Calculated properties

[rev-vdW-DF2] IrO(acac) surface species on the (111) facet of Ir, acac: acetylacetonate: nearest-neighbor distance from adsorbate Ir to surface Ir = 2.51 Å, smallest bond length between O of the adsorbate and Ir of the surface = 1.94 Å, maximum C-C bond length within the adsorbate = 1.50 Å, max. Ir-O bond length (adsorbate) = 2.10 Å, max. C-O bond length (adsorbate) = 1.30 Å
[transition-state theory on rev-vdW-DF2//r2SCAN+rVV10] AlN(0001), with NH2 on three in four of the top Al atoms and NH3 on the rest, carrying the product of N-H* + Ru(EtCp)2 → N-Ru(EtCp)* + EtCpH, reaction Ru(EtCp)* + H2 → RuH* + EtCpH, 1.00 nm² supercell, gas pressure 10 Pa (remark: not checked against measurements; a higher saddle may lie on the way; a structure isn't fully relaxed; the polar slab has an unscreened field; the precursor's own reaction is doubtful; the product can fall back, so it assumes a further step that takes 1 s; the reference surface relaxed to a lower form): log10 of the net rate per site in s⁻¹ at 150 °C, for this reaction in the absence of competing ones = -24.2, log10 of the net rate per site in s⁻¹ at 250 °C, for this reaction in the absence of competing ones = -21.7, log10 of the net rate per site in s⁻¹ at 350 °C, for this reaction in the absence of competing ones = -19.8, log10 of the net rate per site in s⁻¹ at 450 °C, for this reaction in the absence of competing ones = -16.4
[r2SCAN meta-GGA] a-InGaZnO (In:Ga:Zn = 10:1:1), In atom (neighbours O at 2.12, 2.18, 2.19, 2.19 and 2.44 Å; H at 1.78 Å; nearest metal Ga at 3.19 Å; 1.78 Å from the defect) at interstitial H (charge -1; as H on metal; nearest metals In at 1.8 Å, In at 2.0 Å, Ga at 3.2 Å, In at 3.3 Å and Zn at 3.5 Å) (remark: such values missed their lab check, which had only other elements; a learned potential made the glass; usually not the lowest form at this charge): ¹¹⁵In quadrupolar coupling constant C_Q = -220 MHz, EFG asymmetry parameter η = 0.66
[r2SCAN+rVV10] GaN(0001) with three NH2 and one NH3 per four surface Ga atoms (one adsorbate on each), band of the symmetric N-H stretch of weakly hydrogen-bonded NH2 bonded to Ga (6 modes per cell), in-plane cell area of 1.0 nm² (remark: the slab has an unscreened polarization field; rough for a hydrogen-bonded group): anharmonicity-corrected wavenumber (Morse model) = 3279 cm^-1
[r2SCAN meta-GGA] amorphous In-Ga-Zn oxide (In:Ga:Zn = 1:3:6), O atom (neighbours Ga at 1.85 Å (which has 4 O), Ga at 1.86 Å (3 O), Zn at 1.89 Å (4 O); 3.05 Å from the defect) at an O vacancy holding one H (charge 0; as H on metal; the missing O was bonded to 2 Ga and 2 Zn; nearest metals Zn at 1.8 Å, Zn at 2.2 Å, Ga at 2.7 Å, Ga at 3.1 Å and Ga at 3.4 Å) (remark: not checked against measurements; a learned potential made the glass; this form is never the stable one in HSE06): ¹⁷O a_iso = -84.0 MHz, principal ¹⁷O hyperfine coupling constant of smallest magnitude = -72.0 MHz, intermediate-magnitude principal value of the ¹⁷O hyperfine tensor = -72.0 MHz, ¹⁷O hyperfine principal value (largest in magnitude) = -108 MHz
[r2SCAN+rVV10] polar orthorhombic (Pca21) HfO2 with Mg on 3.12% of the cation sites and compensating vacancies on 1.56% of the O sites, mechanically free, single Hf31MgO63 SQS, monodomain, long axis as 1, polarization as 3, sign of P taken from the fluorite reference (remark: not checked against measurements): piezoelectric coefficient d33 = -1.8 pm/V, piezoelectric coefficient d31 = -2.4 pm/V, piezoelectric coefficient d32 = -2.0 pm/V, piezoelectric coefficient d15 = -2.5 pm/V, piezoelectric coefficient d24 = 6.6 pm/V, effective piezoelectric coefficient d33,f of a clamped film along c = -3.11 pm/V
[ωB97X-D3(BJ)] gaseous IrF(CO)3⁺, doublet, cation of: tricarbonylfluoroiridium: widest C–Ir–F angle = 171 deg
[LAK on r2SCAN geometries] low-density a-InGaZnO4 (ρ = 5.53 g/cm³), Ga atom (neighbours O at 1.85, 1.86, 1.89 and 2.10 Å; nearest metal Ga at 2.86 Å; 1.85 Å from the defect) with the most spin in its sphere at an O vacancy (charge +1; the missing O was bonded to 1 In, 1 Ga and 2 Zn; nearest metals Ga at 1.8 Å, Zn at 2.0 Å, In at 2.3 Å, Zn at 2.6 Å and Ga at 3.5 Å) (remark: not checked against measurements; a learned potential made the glass; the isotropic part lacks core polarization; this form is never the stable one in HSE06): isotropic hyperfine parameter for ⁶⁹Ga = 824 MHz, principal ⁶⁹Ga hyperfine coupling constant of smallest magnitude = 791 MHz, intermediate-magnitude ⁶⁹Ga A-tensor principal component = 793 MHz, ⁶⁹Ga hyperfine tensor eigenvalue of greatest magnitude = 888 MHz
[r2SCAN ΔSCF on HSE06 geometries] SiO2 on Si(001) under 1.5% biaxial tension, O atom (bonded to 2 Si at 1.60 Å with an angle of 149°; 5.2 Å into the amorphous SiO2 from the interface) in a stack (remark: atoms' shifts narrowly missed their lab check; one small model of the interface): O 1s chemical shift from the average binding energy in the bulk-like region of the amorphous SiO2 = -0.15 eV
[r2SCAN + transition-state theory with r2SCAN vibrations] HfSi in Pnma, point defect V_Si (remark: this method missed its lab check on diffusion in compounds): base-10 logarithm of the b-axis defect diffusivity in cm²/s at 300 °C = -11.0
[ωB97M-V//ωB97X-D3(BJ)] gas-phase dissociation MoCl5(NHtBu)⁻ (in loosely held pieces) → MoCl4(NHtBu) + Cl⁻ (remark: not checked against measurements; far from the other functionals): fragmentation energy at 0 K = 2.75 eV
[rev-vdW-DF2] SiH3 on Ru(10-15), in-plane cell area 1.35 nm² (remark: at best metastable in rev-vdW-DF2): mean energy of formation per adsorbate from SiH4(g) and H2(g) at 0.7 per nm² = -2.43 eV, mean energy of formation per adsorbate from SiH4(g) and H2(g) at 5.2 per nm² = -2.30 eV, mean energy of formation per adsorbate from SiH4(g) and H2(g) at 5.9 per nm² = -2.27 eV
[ωB97M-V//ωB97X-D3(BJ)] the gas-phase dissociation Mo(O)MeCl⁻ → Mo(O)Me⁻ + Cl (remark: not checked against measurements; a ground state's spin is unsure): fragmentation energy at 0 K = 5.23 eV
[HSE06 ΔSCF on r2SCAN+rVV10 geometries] dehydrated amorphous SiO2 surface exposing strained silicon atoms and bearing 1.4 free OH groups per square nanometer, surface Si atom (bonded to 4 O; 1.1 Å below the surface's top heavy atom; one of 8 alike) (remark: its lab check passed, but had no case like this; one small patch, and a learned potential made the glass; the surface is metastable, as it has a lower form): Si 2p3/2 XPS binding energy on the vacuum scale with single-line experimental calibration = 109.41 eV, Si 2p3/2 core-level shift with respect to the substrate line = 0.56 eV
[harmonic transition-state theory on r2SCAN+rVV10//rev-vdW-DF2] surface decomposition of WCl6* to WCl5* + Cl* on the Si termination of tetragonal-phase WSi2(112) (remark: the same calculation in rev-vdW-DF2 missed its lab check on barriers; the barrier may be too low, as DFT didn't follow the whole path): base-10 logarithm of the forward reaction rate constant in s⁻¹ at 200 °C = 12.4, base-10 logarithm of the forward reaction rate constant in s⁻¹ at 300 °C = 12.4, base-10 logarithm of the forward reaction rate constant in s⁻¹ at 400 °C = 12.4, log10 of the backward rate constant in site⁻¹ s⁻¹ at 300 °C and unit coverages = -1.4, reactive sticking coefficient at 300 °C (log10) = 0.0
[DD-RSH-CAM] α-quartz GeO2, point defect Si_i (remark: the guest may have taken a host atom's site; this charge state isn't settled): nearest-neighbour Si–O distance, charge state +4 = 1.57 Å, nearest-neighbour Si–O distance, charge state +2 = 1.57 Å
[r2SCAN meta-GGA] added Cu atom in a-SiOCN (11% H), q = 0 e, averaged over the simulation cells (remark: the glass is a bond-switching model): Bader charge on the copper (Cu) atom before migration = 0.26 e, total spin magnetic moment at the initial NEB endpoint = 1 Bohr magnetons, first-neighbor distance of Cu at the starting point of the migration path = 1.96 Å, E_strain(IS) of the amorphous host, migration = 2.35 eV
[ωB97M-V//r2SCAN+rVV10] β-Si3N4(0001) surface with 6.0 NH2/nm² and 6.0 NH/nm², reaction N-Ta(NMe2)4* + NH3 → N-Ta(NH2)(NMe2)3* + HNMe2 (co-reactant's ligand exchange; following N-H* + Ta(NMe2)5 → N-Ta(NMe2)4* + HNMe2; the grafted Ta is bonded to one NH of the surface), A = 1.50 nm² per surface cell (remark: r2SCAN+rVV10 missed its lab check on barriers): Ea from the adsorbed state = 0.90 eV, transition state energy with respect to the isolated reactants = 0.57 eV, Eb,rev referenced to the adsorbed products = 0.93 eV, maximum uphill energy along the full pathway through desorption, from any state to any later one = 0.90 eV
[r2SCAN+rVV10] W(110) (clean surface), reaction MoCp2H2 → MoH(C5H5)2* + H* (MoCp2H2 = bis(cyclopentadienyl)dihydridomolybdenum) at a full inhibitor layer of butanethiol (bound by BuSH → C4H9* + S* + ½ H2; 2.7 per nm²), A = 1.48 nm² per cell (remark: a spectator ligand has slipped on or left its metal; an unconfirmed saddle; the inhibitors move aside, over an unknown barrier): transition-state Bader charge of the reacting W atom = 0.36 e, transition-state Bader charge of the reacting Mo atom = 1.19 e, transition-state Bader charge of the reacting H atom = -0.38 e
[r2SCAN meta-GGA] amorphous In-Ga-Zn oxide (In:Ga:Zn = 1:1:4), O atom (bonded to 1 In and 3 Zn; 4.00 Å from the defect) at an O vacancy holding two H (charge +2; as one H on metal and a hydroxyl; the missing O was bonded to 2 Ga and 1 Zn; nearest metals Ga at 1.8 Å, Zn at 1.9 Å, Ga at 2.0 Å, Ga at 3.2 Å and Ga at 3.4 Å) (remark: such values missed their lab check; a learned potential made the glass): ¹⁷O NMR quadrupolar coupling parameter C_Q = 1.82 MHz, EFG asymmetry parameter η = 0.81
[r2SCAN meta-GGA] amorphous InZnO_x (In/Zn = 1/5), In atom (with a share of the trapped electrons; neighbours O at 2.19, 2.22, 2.26 and 2.26 Å; nearest metal Zn at 2.78 Å; 1.53 Å from the defect) at an O vacancy (charge 0; the missing O was bonded to 3 In and 2 Zn; nearest metals In at 1.5 Å, Zn at 2.2 Å, Zn at 2.3 Å, In at 2.6 Å and In at 2.6 Å) (remark: a learned potential made the glass): Δns in the atomic sphere relative to the same atom without the defect = 0.16
[r2SCAN meta-GGA] O vacancy near the interface of HfO2/SiO2 on Si(110), interface 1: SiO2 on upper Si(110) face, distance into amorphous SiO2: 2.5 Å, nearest neighbors of site: 2 Si (remark: one site in one model; shallow levels aren't counted): thermodynamically stable charge state across the entire band gap of Si = 0.00 e
[r2SCAN+rVV10] shorted metal-ferroelectric-metal structure of Pca2_1 ZrO2(001) with N-terminated VN(111) as top and bottom electrodes, 8-cation-layer single-domain film, rock-salt VN electrodes strained to match it, atomically abrupt interfaces, polarization relative to the cubic fluorite phase, layers counted from the interface at the tail of the polarization vector (remark: not checked against measurements; the electrode is strained by up to 5.0%; an electrode reconstructed): mean Bader charge per cation in cation plane 7 = 2.68 e, mean Bader charge per cation in cation plane 8 = 2.59 e
[B2GP-PLYP-D3(BJ)//ωB97X-D3(BJ)] gas-phase dissociation HfCp2Me2 → HfCpMe2 + Cp (remark: not checked against measurements): bond dissociation energy D_0 = 4.68 eV